Compound & Symmetry & Case & Functional & Remark & Result & experiment \\
\hline
LiYCu4 & F-43m & - & PBEsol & - & density 6.638 g cm⁻³; nearest-neighbor distance averaged over all atoms 2.617 angstrom; lattice constant a 7.049 angstrom; Li-site bond length averaged over the 16 nearest neighbours 2.953 angstrom & - \\
SnIn2Ag4Sb & Pm & - & r2SCAN & - & density 8.408 g cm⁻³; nearest-neighbor distance averaged over all atoms 2.839 angstrom; lattice constant a 5.729 angstrom; unit cell dimension b 4.514 angstrom; lattice parameter c 6.894 angstrom; interaxial angle β in the conventional cell 92.83 ° & - \\
SnIrS4 & P2/m & - & r²SCAN+D3(BJ) & - & density 6.317 g cm⁻³; nearest-neighbor distance averaged over all atoms 2.398 angstrom; lattice constant a 5.037 angstrom; unit cell dimension b 3.620 angstrom; lattice parameter c 6.332 angstrom; interaxial angle β in the conventional cell 90.36 ° & - \\
Ni2AgPb & P4/mmm & - & PBEsol & - & density 12.01 g cm⁻³; nearest-neighbor distance averaged over all atoms 2.699 angstrom; lattice constant a 4.193 angstrom; lattice parameter c 3.399 angstrom; shortest Pb nearest-neighbor distance 2.699 angstrom & - \\
Ti4AuTl3 & P4/mmm & - & r2SCAN & - & density 10.99 g cm⁻³; nearest-neighbor distance averaged over all atoms 2.945 angstrom; lattice constant a 3.034 angstrom; lattice parameter c 16.43 angstrom; Tl-site bond length averaged over the 12 nearest neighbours 3.024 angstrom & - \\
ordered Ti0.5Hf0.5N & R-3m & - & PBEsol & - & density 10.18 g cm⁻³; nearest-neighbor distance averaged over all atoms 2.169 angstrom; lattice constant a 3.095 angstrom; lattice parameter c 15.01 angstrom; Ti-site bond length averaged over the 6 nearest neighbours 2.156 angstrom & - \\
Ta3Sr4NaO12 & Im-3m & - & HSE06 & - & density 6.864 g cm⁻³; nearest-neighbor distance averaged over all atoms 2.141 angstrom; lattice constant a 8.124 angstrom; Sr-site bond length averaged over the 12 nearest neighbours 2.874 angstrom & - \\
NaRuS3 & R-3 & - & r2SCAN & - & density 3.504 g cm⁻³; nearest-neighbor distance averaged over all atoms 2.451 angstrom; lattice constant a 6.262 angstrom; lattice parameter c 18.44 angstrom; Na-site bond length averaged over the 7 nearest neighbours 3.090 angstrom & - \\
In2Ge2O7 & Fd-3m & +1.2% uniaxial strain along [110] & HSE06 & - & density 7.006 g cm⁻³; nearest-neighbor distance averaged over all atoms 1.940 angstrom; minimum first-shell distance around Ge 1.867 angstrom; longest Ge bond length in the first coordination shell 1.905 angstrom; average lateral strain -0.400 % & - \\
SnRbCsI6 & P42/mmc & - & PBEsol & - & density 4.795 g cm⁻³; nearest-neighbor distance averaged over all atoms 3.135 angstrom; lattice constant a 8.170 angstrom; lattice parameter c 11.40 angstrom & - \\
NbMoCu3Al3 & Pmm2 & - & r2SCAN & - & density 6.723 g cm⁻³; nearest-neighbor distance averaged over all atoms 2.624 angstrom; lattice constant a 3.800 angstrom; unit cell dimension b 3.905 angstrom; lattice parameter c 7.664 angstrom; Cu-site bond length averaged over the 14 nearest neighbours 2.844 angstrom & - \\
Sn2Nb3 & P4/mbm & - & r2SCAN & - & density 8.646 g cm⁻³; nearest-neighbor distance averaged over all atoms 2.776 angstrom; lattice constant a 7.315 angstrom; lattice parameter c 3.705 angstrom; Sn-site bond length averaged over the 9 nearest neighbours 2.846 angstrom & - \\
MnPt6Fe5 & Cmmm & - & r2SCAN & - & density 14.76 g cm⁻³; nearest-neighbor distance averaged over all atoms 2.657 angstrom; lattice constant a 3.904 angstrom; unit cell dimension b 11.71 angstrom; lattice parameter c 7.406 angstrom; Mn-site bond length averaged over the 12 nearest neighbours 2.744 angstrom & - \\
GdAgS2 & R-3m & - & PBEsol & - & density 6.661 g cm⁻³; nearest-neighbor distance averaged over all atoms 2.746 angstrom; lattice constant a 4.027 angstrom; lattice parameter c 17.54 angstrom; Ag-site bond length averaged over the 6 nearest neighbours 2.745 angstrom & - \\
Ir2Mg4YSr & Amm2 & - & r2SCAN & - & density 6.063 g cm⁻³; nearest-neighbor distance averaged over all atoms 2.788 angstrom; lattice constant a 8.210 angstrom; unit cell dimension b 4.220 angstrom; lattice parameter c 10.41 angstrom; Ir-site bond length averaged over the 9 nearest neighbours 2.834 angstrom & - \\
Pd2LaP & Cmmm & - & PBEsol & - & density 8.383 g cm⁻³; nearest-neighbor distance averaged over all atoms 2.569 angstrom; lattice constant a 4.069 angstrom; unit cell dimension b 18.53 angstrom; lattice parameter c 4.022 angstrom; average first-shell bond length around the Pd site 2.440 angstrom & - \\
MnAl & Pm-3m & +1% biaxial strain in the (110) plane & r2SCAN & - & density 4.832 g cm⁻³; nearest-neighbor distance averaged over all atoms 2.622 angstrom; minimum first-shell distance around Mn 2.622 angstrom; longest Mn bond length in the first coordination shell 2.647 angstrom; out-of-plane strain ε_⊥ for the (110) orientation -0.400 % & unstrained MnAl (τ (L1_0), P4/mmm): density = 5.2 g/cm³ \\
Mn2Mg2S3Se & R3m & - & HSE06 & not the ground state & density 2.945 g cm⁻³; nearest-neighbor distance averaged over all atoms 2.457 angstrom; lattice constant a 4.054 angstrom; lattice parameter c 39.66 angstrom; Mn-site bond length averaged over the 4 nearest neighbours 2.487 angstrom & - \\
RuNi3Pt2 & P3m1 & - & PBEsol & - & density 14.52 g cm⁻³; nearest-neighbor distance averaged over all atoms 2.510 angstrom; lattice constant a 2.647 angstrom; lattice parameter c 12.58 angstrom; Pt-site bond length averaged over the 12 nearest neighbours 2.707 angstrom & - \\
ZnAuAg3 & Cm & Cm order with 56% unlike pairs & r2SCAN & - & density 11.65 g cm⁻³; nearest-neighbor distance averaged over all atoms 2.752 angstrom; unit cell dimension b 12.49 angstrom & - \\
Hg6S5Te & R3 & - & r2SCAN & - & density 7.483 g cm⁻³; nearest-neighbor distance averaged over all atoms 2.584 angstrom; lattice constant a 7.396 angstrom; lattice parameter c 20.96 angstrom; Hg-site bond length averaged over the 4 nearest neighbours 2.622 angstrom & - \\
Sb3N5 & C2/c & - & HSE06 & - & density 5.264 g cm⁻³; nearest-neighbor distance averaged over all atoms 1.935 angstrom; lattice constant a 10.56 angstrom; unit cell dimension b 5.854 angstrom; lattice parameter c 10.23 angstrom; interaxial angle β in the conventional cell 119.7 ° & - \\
CdPb3Se2Te2 & R-3m & - & r2SCAN & - & density 7.872 g cm⁻³; nearest-neighbor distance averaged over all atoms 3.084 angstrom; lattice constant a 4.405 angstrom; lattice parameter c 43.20 angstrom; Cd-site bond length averaged over the 6 nearest neighbours 2.938 angstrom & - \\
ordered Cd0.6Zn0.4S & I-4m2 & - & PBEsol & - & density 4.650 g cm⁻³; nearest-neighbor distance averaged over all atoms 2.412 angstrom; lattice constant a 3.966 angstrom; lattice parameter c 28.53 angstrom; S-site bond length averaged over the 4 nearest neighbours 2.446 angstrom & - \\